Simulation summary

orthorhombic AgInS2; r²SCAN+rVV10; net magnetic moment: 0.00 μB/atom
Si13As9 [P2/m]; r²SCAN; net magnetic moment: 0.00 μB/atom
NaAlTe2 [I4/mcm]; r²SCAN+rVV10; net magnetic moment: 0.00 μB/atom
Pb6Bi4SnTe11Se2 [P-1]; r²SCAN; net magnetic moment: 0.00 μB/atom
TaNb2Se [P4/nmm]; GGA-PBEsol; net magnetic moment: 0.00 μB/atom
Tl2CaS2 [R-3m]; r²SCAN+rVV10; net magnetic moment: 0.00 μB/atom
Ga7Hf8N8S2Cl4 [P-3]; r²SCAN+rVV10; net magnetic moment: 0.00 μB/atom
GaAl3As4 [P6_3mc]; r²SCAN; net magnetic moment: 0.00 μB/atom
NbVO5 [Cm]; r²SCAN+rVV10; net magnetic moment: 0.00 μB/atom
RbInTe2 [I4/mcm]; r²SCAN+rVV10; net magnetic moment: 0.00 μB/atom
Lu4HfO8 [Cmcm]; r²SCAN; net magnetic moment: 0.00 μB/atom
Ra2YBiO6 [Fm-3m]; r²SCAN; net magnetic moment: 0.00 μB/atom
Lu2Sc4SiS5 [Cm]; r²SCAN; net magnetic moment: 0.00 μB/atom
Sc2VC2 [P-3m1]; r²SCAN; net magnetic moment: 0.00 μB/atom
La2PdO4 [Cmce]; r²SCAN; net magnetic moment: 0.00 μB/atom
Ga3AlN4 [Pmn2_1]; HSE06; net magnetic moment: 0.00 μB/atom
CoBeB [Cmcm]; GGA-PBEsol; net magnetic moment: 0.00 μB/atom
PtSe [P4_2/m]; r²SCAN; net magnetic moment: 0.00 μB/atom
Pt5ZnAs [P4/mmm]; r²SCAN; net magnetic moment: 0.00 μB/atom
InBi3 [Pm-3m]; r²SCAN+rVV10; net magnetic moment: 0.00 μB/atom
Mo8O15N [P1]; r²SCAN; net magnetic moment: 0.00 μB/atom
TlLaHg6Ti8O24 [Pm-3]; r²SCAN+rVV10; net magnetic moment: 0.00 μB/atom
Po2Te3 [P3m1]; r²SCAN+rVV10; net magnetic moment: 0.00 μB/atom
GaAl3N4 [Cm]; r²SCAN; net magnetic moment: 0.00 μB/atom
CdGe2Se [Pmn2_1]; HSE06; net magnetic moment: 0.00 μB/atom
LuHfIr6Te4 [P-3m1]; r²SCAN+D4; net magnetic moment: 0.00 μB/atom
Sc11ZrO16 [I4/mmm]; r²SCAN; net magnetic moment: 0.00 μB/atom
TiVO4 [Cmmm]; GGA-PBEsol; net magnetic moment: 0.17 μB/atom
LaIrO3 [Cmcm]; r²SCAN; net magnetic moment: 0.00 μB/atom
AgZn2AlS4 [Pmn2_1]; HSE06+D3; net magnetic moment: 0.00 μB/atom
Li18ZnNi3Mn4(CO3)8F18 [P-1]; r²SCAN (remark: the magnetic order is undecided); net magnetic moment: 0.03 μB/atom
Y8ZnHf7N16 [R-3m]; r²SCAN; net magnetic moment: 0.00 μB/atom